First-principles data

## B4 ZnO, interstitial lithium atom (Li(i)), defects of charge +1 at 1 × 10²⁰ cm⁻³, no scattering by free electrons or holes
HSE06 (partly with r2SCAN force constants) + T-matrix and Boltzmann transport results
remark: the same calculation in r2SCAN missed its lab check on dopants that give free carriers; the defect's scattering is probably a little low
⟨τ_ph-def⁻¹⟩ at 1.5 THz: 1.0 ns⁻¹
⟨τ_ph-def⁻¹⟩ at 2 THz: 3.9 ns⁻¹
⟨τ_ph-def⁻¹⟩ at 3 THz: 47 ns⁻¹
⟨τ_ph-def⁻¹⟩ at 4 THz: 63 ns⁻¹

## hydrogenated amorphous silicon carbonitride (SiCN:H) with 39% H (modelled as Si36N22C28H54), reaction Si-C + H2 → Si-H + H-C of one molecule with one Si-C bond, at one 1.89 Å bond picked for a low product, with the attacked Si bonded to 1 H, 1 N and 2 C, and the leaving C to 1 H and 3 Si at angles of 90°, 110° and 146° to the bond
r2SCAN on r2SCAN+rVV10 geometries results
remark: not checked against measurements; the glass is a bond-switching model
initial-state energy (molecule next to the bond) referenced to the free gas and the bare glass: -0.03 eV

## the reaction RuH(PF3)4* → RuH(PF3)3* + PF3* on Ru/Si-terminated CsCl-type RuSi(110)
harmonic transition-state theory on RPBE//rev-vdW-DF2 results
remark: no saddle was found on the path
log10 of the forward rate coefficient in s⁻¹ at 200 °C: 10.8
log10 of the forward rate coefficient in s⁻¹ at 300 °C: 11.3
log10 of the forward rate coefficient in s⁻¹ at 400 °C: 11.7
log10 of the backward rate constant in site⁻¹ s⁻¹ at 300 °C and unit coverages: -9.2

## polar o-phase (Pca21) Hf0.5Zr0.5O2 (001) film with 3 layers of metal ions and vacuum on both sides, polar axis c, Hf and Zr in alternate planes, 1×2 cell, with 1 × (O²⁻ added on the positive face and O²⁻ taken off on the negative face) per 53 Å² cell, faces named by its polarization as cut
r2SCAN+rVV10 results
remark: not checked against measurements; the film left that phase as it relaxed, and what it became depends on the search
average bond length in cation layer 1 from the positive polar surface: 2.042 Å
average bond length in cation layer 2 from the positive polar surface: 2.107 Å
average bond length in cation layer 3 from the positive polar surface: 2.052 Å

## amorphous SiO2 with 4.1 OH/nm², HfCl4 adsorbed on a full inhibitor layer of butyltrihydroxysilane (bound by Si(nBu)(OH)3 + H* → SiC4H11O2* + H2O; 2.8 per nm²), less one molecule per cell,, simulation cell cross-section 1.45 nm²
ωB97M-V//r2SCAN+rVV10 results
remark: not checked against measurements; one patch of a glass that a learned potential made; the slab has a lower form
energy change on adsorption of the intact molecule (negative if bound): -1.77 eV

## aqueous reaction Al(OH)2(H2O)-OSi(OH)3 + F⁻ (Al–O cleavage, Al silicate cluster model), 3 additional explicit water molecules, 1 M etchant, pathway in which the metal first binds the incoming group
ωB97M-V/C-PCM//B3LYP-D4 results
remark: this method missed its lab check; the metal has fewer neighbors than in many solids, so may react far more easily than its film; the metal may hold too few waters; ωB97M-V's barriers on metals are below measured ones; forms with a further bridge, which can be much lower, were left out
ΔG‡ at 25 °C (maximum rise in G from the reactants or any prior minimum): 67.6 kJ mol⁻¹
base-10 logarithm of the per-bond Eyring rate in s⁻¹ at 25 °C and an etchant concentration of 1 mol L⁻¹: 0.9

## the aqueous reaction HF + [Si(OH)3(SiH2BH3)]⁻ → SiF(OH)3 + [SiH3(BH3)]⁻, undissociated molecules at 1 mol/L in pure water, no explicit solvent
r2SCAN-D4/SMD//B3LYP-D4 results
remark: ωB97M-V favors borates' fluorination far too much, to judge by measurements; the continuum hydrates HF too weakly; continuum solvation is poor at so high a charge
ΔG of reaction (25 °C): -157.5 kJ mol⁻¹

## Ti(OiPr)4 adsorbed on fluorinated β-Ga2O3(010), with 2.9 terminal F and 8.7 bridging F per nm², non-dissociative adsorption, θ = 0.49 nm⁻²
HSE06-D3//r2SCAN+rVV10 results
remark: not checked against measurements; the surface is metastable, as it has a lower form
binding energy to the surface (negative if bound): -3.16 eV

## amorphous 1:4:1 indium-gallium-zinc oxide, O atom (bonded to 3 Ga; to 3 Ga and 1 Zn without the defect; 3.92 Å from the defect) at interstitial H (charge -1; as a hydroxyl; nearest metals Ga at 2.4 Å, Ga at 2.5 Å, In at 2.6 Å, Ga at 2.7 Å and In at 2.9 Å)
LAK on r2SCAN geometries results
remark: such values missed their lab check; a learned potential made the glass; metals trap two of the electrons, and in HSE06 such forms are almost never as stable as charge +1; includes a lasting rearrangement of the glass
electric quadrupole coupling constant C_Q of the O-17 nucleus: 3.84 MHz

## CdMo6Se8 (space group R-3), r2SCAN structure
LAK results
ρλ along the a axis at constant λ: 51.6 ×10⁻¹⁶ Ω m²
ρλ along the c axis at constant λ: 41.7 ×10⁻¹⁶ Ω m²
constant-mean-free-path ρλ (harmonic mean over the three principal axes): 47.8 ×10⁻¹⁶ Ω m²

## one layer of pseudomorphic Ag on Pt(111)
DFT (PBEsol) results
remark: the added element's arrangement is assumed
d-band center position of Ag in the first atomic layer, with E_F as zero: -3.89 eV

## amorphous 2:1:3 indium-gallium-zinc oxide, O atom (bonded to 2 In and 2 Zn; 2.82 Å from the defect) at interstitial H (charge -1; as a hydroxyl; nearest metals Ga at 2.4 Å, Zn at 2.5 Å, Zn at 2.5 Å, In at 2.5 Å and Zn at 2.6 Å)
DFT (r2SCAN) results
remark: not checked against measurements; a learned potential made the glass; it may ionize in a larger cell; metals trap two of the electrons, and in HSE06 such forms are almost never as stable as charge +1; includes a lasting rearrangement of the glass; without the cell's charged background, about 0.2 eV higher per unit of positive charge; with the core hole its sign may differ
O 1s BE shift (initial state only) vs. mean O BE of the defect-free film: -0.36 eV
defect-induced initial-state shift in the O 1s binding energy of the same atom: -0.33 eV

## P6₃mc phase of ZnO with 2.08% of its zinc atoms replaced by tantalum (8.8×10²⁰ cm⁻³), neutral dopants in a periodic supercell, lattice constants fixed at the undoped r2SCAN values, 3m site symmetry, without SOC
TASK on r2SCAN geometries results
remark: not checked against measurements
mean energy of the lowest Ta d level in the conduction band (above the valence band edge): 4.42 eV
bottom of the lowest Ta d level in the conduction band (above the valence band edge): 4.13 eV
top of the lowest Ta d level in the conduction band (above the valence band edge): 4.98 eV
filling of the lowest Ta d level in the conduction band: 0.0 %
share on Ta of the lowest Ta d level in the conduction band: 50 %

## wet-etch step in which aqueous F⁻ breaks the Si-Ge bond of the SiGe cluster model SiH2(OH)-Ge(GeH3)3, with 3 extra explicit water molecules and 1 M etchant, via an associative route
B3LYP-D4/C-PCM results
remark: this method missed its lab check; ωB97M-V's barriers for Ge and SiGe are far above those from measured etch rates
ΔG at 25 °C from the lower to the upper of the two points defining the ωB97M-V barrier: 60.3 kJ mol⁻¹

## P substituting for the Si atom at a dangling-bond site (three Si back bonds) near the HfO2/Si(001) interface, d = 0.7 Å into Si, interface 2: lower Si(001)/HfO2
hybrid DFT (HSE06) results
remark: one site in one model; shallow levels aren't counted
Fermi-level-independent charge state within the band gap of Si: 0.00 e

## gaseous methoxo(methyl)bis(methylcyclopentadienyl)zirconium (Zr(MeCp)2Me(OMe)), C atom (bonded to H, 2 C and Zr; C-C 1.41 to 1.42 Å, C-Zr 2.56 Å; one of 4 alike), isolated molecule
r2SCAN+rVV10 results
d(C–H): 1.08 Å